## ScSbSe3 [R3m, rhombohedral]
PET-OMAD-S (machine-learned potential) results
min. optical phonon freq. at Γ (imag. as negative): 56.76 cm^-1